## GeSb2Se4, sheet, +1.6% biaxial strain in its plane
rev-vdW-DF2 results
ΔE vs. the undeformed cell: 3.379 meV atom⁻¹
average in-plane stress (tensile positive): 1.681 N/m

## ordered Zr0.5Ti0.5H (Pmmm, orthorhombic), +3% [010] uniaxial strain
SevenNet-0 (machine-learned potential) results
ΔE vs. the undeformed cell: 2.992 meV atom⁻¹
uniaxial normal stress (compression negative): 2.547 GPa

## LiNbSO (Pmm2, orthorhombic), uniaxial [100] strain of -2.4%, laterally clamped
MACE-MPA-0 (machine-learned potential) results
ΔE vs. the undeformed cell: 4.243 meV atom⁻¹
uniaxial normal stress (compression negative): -3.639 GPa

## HfGeSi4N8 (Pm, monoclinic), uniaxial [010] strain of +2.25%, laterally clamped
GFN1-xTB (tight binding) results
ΔE vs. the undeformed cell: 5.925 meV atom⁻¹
uniaxial normal stress (compression negative): 6.770 GPa

## cubic BaSnO3 (Pm-3m, cubic), (110) plane strained biaxially by -2.4%
rigid-ion Morse (force field) results
ΔE vs. the undeformed cell: 16.65 meV atom⁻¹
average in-plane stress (tensile positive): -8.214 GPa

## WSeTe, free-standing 2D crystal, +1% uniaxial strain along the shortest lattice vector
r²SCAN results
ΔE vs. the undeformed cell: 1.096 meV atom⁻¹
uniaxial membrane stress (negative in compression): 1.021 N/m

## ScTaO4 (Cmmm, orthorhombic), (100) plane strained biaxially by -3%
MACE-MPA-0 (machine-learned potential) results
ΔE vs. the undeformed cell: 33.60 meV atom⁻¹
average in-plane stress (tensile positive): -15.82 GPa

## Sn3S5Se (Cm, monoclinic), +1.5% shear, axes [100] and [010]
PET-OMat-S+D3(BJ) (machine-learned potential) results
ΔE vs. the undeformed cell: 0.283 meV atom⁻¹
shear stress: 0.245 GPa

## CoAgNi (P3m1, trigonal), -1.5% [0001] uniaxial strain
EAM (force field) results
ΔE vs. the undeformed cell: 1.623 meV atom⁻¹
uniaxial normal stress (compression negative): -2.606 GPa

## ZrCoBi (F-43m, cubic), -1.5% [110] uniaxial strain
LDA results
ΔE vs. the undeformed cell: 2.417 meV atom⁻¹
uniaxial normal stress (compression negative): -2.708 GPa

## NiCu5Al2 (R-3m, rhombohedral), -3% equibiaxial strain in (11-20), other strain components zero
MACE-MPA-0 (machine-learned potential) results
ΔE vs. the undeformed cell: 25.81 meV atom⁻¹
average in-plane stress (tensile positive): -12.28 GPa

## Au4VO4 (I-42m, tetragonal), +3% [001] uniaxial strain
MACE-MPA-0 (machine-learned potential) results
ΔE vs. the undeformed cell: 2.674 meV atom⁻¹
uniaxial normal stress (compression negative): 1.827 GPa

## ordered W0.25Mo0.75S1.5Se0.5 (P3m1, trigonal), (0001) plane strained biaxially by +3%
GFN1-xTB (tight binding) results
remark: doubtful: it relaxed to a cell whose proportions differ from the given one's by over 8%
ΔE vs. the undeformed cell: 18.26 meV atom⁻¹
average in-plane stress (tensile positive): 5.150 GPa

## HfVN2 (P4/mmm, tetragonal), -3.6% [100] uniaxial strain
MACE-MPA-0 (machine-learned potential) results
remark: not the ground state
ΔE vs. the undeformed cell: 14.01 meV atom⁻¹
uniaxial normal stress (compression negative): -12.20 GPa

## Fe2PdNiB2 (Cm, monoclinic), +4.5% shear, axes [100] and [010]
PET-OMat-S (machine-learned potential) results
ΔE vs. the undeformed cell: 4.133 meV atom⁻¹
shear stress: 3.034 GPa

## Mg3Al2N4 (C2/c, monoclinic), -1.5% [001] uniaxial strain
PET-MAD-S 1.6 (machine-learned potential) results
ΔE vs. the undeformed cell: 1.177 meV atom⁻¹
uniaxial normal stress (compression negative): -2.226 GPa

## VNbO4 (P21), +3% uniaxial strain along [100]
SevenNet-0 (machine-learned potential) results
ΔE vs. the undeformed cell: 1.674 meV atom⁻¹
uniaxial normal stress (compression negative): 2.181 GPa

## HfTa3O8 (Pmmm, orthorhombic), uniaxial [010] strain of -4.5%, laterally clamped
PET-MAD-S 1.6 (machine-learned potential) results
ΔE vs. the undeformed cell: 41.67 meV atom⁻¹
uniaxial normal stress (compression negative): -27.24 GPa

## Hg2ZnTe3 (Imm2, orthorhombic), (010) plane strained biaxially by -0.75%
Stillinger-Weber (force field) results
ΔE vs. the undeformed cell: 0.787 meV atom⁻¹
average in-plane stress (tensile positive): -0.537 GPa

## MnCoNi2 (Pmmm, orthorhombic), +1.5% equibiaxial strain in (010), other strain components zero
MEAM (force field) results
ΔE vs. the undeformed cell: 5.855 meV atom⁻¹
average in-plane stress (tensile positive): 5.325 GPa

## antiperovskite Cr3PtN, (111) plane strained biaxially by +2.4%
MACE-MPA-0 (machine-learned potential) results
ΔE vs. the undeformed cell: 10.51 meV atom⁻¹
average in-plane stress (tensile positive): 5.973 GPa

## δ′-Ti2N (I41/amd), -1.5% biaxial strain in the (001) plane
GFN1-xTB (tight binding) results
ΔE vs. the undeformed cell: 3.724 meV atom⁻¹
average in-plane stress (tensile positive): -3.579 GPa

## TaMo (Cmmm, orthorhombic), (001) plane strained biaxially by +0.8%
MACE-MPA-0 (machine-learned potential) results
ΔE vs. the undeformed cell: 2.104 meV atom⁻¹
average in-plane stress (tensile positive): 2.459 GPa

## Pt6AgIn (P4/mmm, tetragonal), (110) plane strained biaxially by -1%
MACE-MPA-0 (machine-learned potential) results
ΔE vs. the undeformed cell: 2.492 meV atom⁻¹
average in-plane stress (tensile positive): -2.438 GPa